Ga6P3Sb2As(100) (space group C2) (d_slab = 18.4 Å) was studied in DFT (PBE), where its theoretical band gap equals 0.67 eV.

Within PBE+D3(BJ), a sheet of MoSTe (space group R3m) (4 layers) is found to have a cleavage energy of 0.85 J/m².